{"compound": "Ru in place of one Si atom 3.3 Å below the Ni/Si-terminated NiSi(010) surface", "system": "axes b < a < c", "method": "rev-vdW-DF2", "height of Ru above the clean surface's top atoms [Å]": -2.93, "displacement of Ru from the lattice site [Å]": 0.72, "distance from Ru to the nearest Si [Å]": 2.38, "distance from Ru to the nearest Ni [Å]": 2.53, "Bader charge of Ru [e]": -0.45, "largest displacement of a host atom [Å]": 1.00}